{"compound": "amorphous Ga-Zn-O with Ga:Zn = 1:1", "system": "Zn atom (neighbours O at 1.94, 1.95 and 2.15 Å; H at 1.62 Å; nearest metal Zn at 2.78 Å; 1.62 Å from the defect) at an O vacancy with one H 2.2 Å away (charge -1; as H on metal; the missing O was bonded to 2 Ga and 2 Zn; the metals nearest to the vacant site are Ga at 1.4 Å, Ga at 1.6 Å, Zn at 2.1 Å, Zn at 2.6 Å and Zn at 2.7 Å)", "method": "LAK on r2SCAN geometries", "remark": "such values missed their lab check; a learned potential made the glass; metals trap two of the electrons", "⁶⁷Zn NMR quadrupolar coupling parameter C_Q [MHz]": 29.1, "η (EFG)": 0.21}
{"compound": "amorphous In-Zn-O with In:Zn = 1:2", "system": "Zn atom (bonded to 4 O; 3.79 Å from the defect) at an O vacancy holding one H (charge +1; as H on metal; the missing O was bonded to 3 In and 2 Zn; nearest metals Zn at 1.9 Å, In at 2.1 Å, In at 2.5 Å, In at 2.7 Å and Zn at 2.7 Å)", "method": "HSE06 on r2SCAN geometries", "remark": "such values missed their lab check; a learned potential made the glass", "⁶⁷Zn NMR quadrupolar coupling parameter C_Q [MHz]": -17.9}
{"compound": "a-In–Ga–Zn–O with cation ratio In:Ga:Zn = 2:1:3", "system": "Zn atom (bonded to 4 O; to 3 O without the defect; 3.43 Å from the defect) at an O vacancy (charge +2; the missing O was bonded to 1 Ga and 2 Zn; nearest metals Zn at 2.0 Å, Ga at 2.4 Å, Zn at 2.7 Å, Zn at 2.8 Å and Ga at 3.3 Å)", "method": "LAK on r2SCAN geometries", "remark": "such values missed their lab check; a learned potential made the glass; includes a lasting rearrangement of the glass", "⁶⁷Zn NMR quadrupolar coupling parameter C_Q [MHz]": 39.1}
{"compound": "amorphous In-Zn-O with In:Zn = 1:5", "system": "Zn atom (bonded to 4 O at 1.93 to 2.03 Å), quenched structure 6, no defects", "method": "r²SCAN", "remark": "such values missed their lab check; a learned potential made the glass", "⁶⁷Zn NMR quadrupolar coupling parameter C_Q [MHz]": 12.2, "η (EFG)": 0.39}
{"compound": "amorphous Ga-Zn-O with Ga:Zn = 1:5", "system": "Zn atom (bonded to 4 O; 3.70 Å from the defect) at interstitial H (charge -1; as H on metal; nearest metals Zn at 1.6 Å, Zn at 1.7 Å, Ga at 3.3 Å, Zn at 3.4 Å and Zn at 3.5 Å)", "method": "HSE06 on r2SCAN geometries", "remark": "such values missed their lab check; a learned potential made the glass; usually not the lowest form at this charge; includes a lasting rearrangement of the glass", "⁶⁷Zn NMR quadrupolar coupling parameter C_Q [MHz]": -11.6}
{"compound": "a-In–Ga–Zn–O with cation ratio In:Ga:Zn = 5:1:6", "system": "Zn atom (with a share of the trapped electrons; neighbours O at 1.99, 2.06 and 2.17 Å; nearest metal Zn at 2.43 Å; 1.6 Å from the defect) at an O vacancy with one H 2.4 Å away (charge -1; as H on metal; the missing O was bonded to 1 In and 2 Zn; the metals nearest to the vacant site are Zn at 1.5 Å, Zn at 1.6 Å, In at 2.4 Å, Zn at 2.8 Å and Zn at 2.9 Å)", "method": "r²SCAN", "remark": "such values missed their lab check; a learned potential made the glass; it may ionize in a larger cell; metals trap two of the electrons, and in HSE06 such forms are almost never as stable as charge +1", "⁶⁷Zn NMR quadrupolar coupling parameter C_Q [MHz]": -23.1, "η (EFG)": 0.58}
{"compound": "amorphous In-Zn-O with In:Zn = 5:1", "system": "Zn atom (bonded to 5 O; 2.94 Å from the defect) at an O vacancy holding one H (charge +1; as H on metal; the missing O was bonded to 3 In; nearest metals In at 2.0 Å, In at 2.3 Å, In at 2.3 Å, Zn at 3.0 Å and In at 3.4 Å)", "method": "HSE06 on r2SCAN geometries", "remark": "such values missed their lab check; a learned potential made the glass", "⁶⁷Zn NMR quadrupolar coupling parameter C_Q [MHz]": 13.7}
{"compound": "amorphous Ga-Zn-O with Ga:Zn = 1:2", "system": "Zn atom (bonded to 4 O; 3.18 Å from the defect) at interstitial H (charge -1; as H on metal; nearest metals Zn at 1.6 Å, Ga at 2.9 Å, Zn at 3.0 Å, Zn at 3.2 Å and Ga at 3.4 Å)", "method": "r²SCAN", "remark": "such values missed their lab check; a learned potential made the glass; usually not the lowest form at this charge", "⁶⁷Zn NMR quadrupolar coupling parameter C_Q [MHz]": 15.1, "η (EFG)": 0.59}
{"compound": "amorphous In-Ga-Zn oxide (In:Ga:Zn = 1:3:2)", "system": "Zn atom (bonded to 5 O at 1.93 to 2.23 Å), defect-free, quenched sample 6", "method": "r²SCAN", "remark": "such values missed their lab check; a learned potential made the glass", "⁶⁷Zn NMR quadrupolar coupling parameter C_Q [MHz]": -22.0, "η (EFG)": 0.57}
{"compound": "a-In–Ga–Zn–O with cation ratio In:Ga:Zn = 1:3:6", "system": "Zn atom (bonded to 4 O at 1.93 to 2.03 Å) (the lower in coupling of 2 such), quenched structure 8, no defects", "method": "r²SCAN", "remark": "such values missed their lab check; a learned potential made the glass", "⁶⁷Zn NMR quadrupolar coupling parameter C_Q [MHz]": -19.1, "η (EFG)": 0.86}
{"compound": "a-In–Ga–Zn–O with cation ratio In:Ga:Zn = 1:1:4", "system": "Zn atom (bonded to 4 O at 1.91 to 2.09 Å) (the lower in coupling of 2 such), quenched structure 6, no defects", "method": "HSE06 on r2SCAN geometries", "remark": "such values missed their lab check; a learned potential made the glass", "⁶⁷Zn NMR quadrupolar coupling parameter C_Q [MHz]": 23.4}
{"compound": "amorphous In-Zn-O with In:Zn = 2:1", "system": "Zn atom (bonded to 5 O; 3.85 Å from the defect) at interstitial H (charge +1; as a hydroxyl; nearest metals Zn at 2.4 Å, In at 2.6 Å, In at 2.8 Å, In at 2.8 Å and In at 3.4 Å)", "method": "r²SCAN", "remark": "such values missed their lab check; a learned potential made the glass; includes a lasting rearrangement of the glass", "⁶⁷Zn NMR quadrupolar coupling parameter C_Q [MHz]": -15.6, "η (EFG)": 0.39}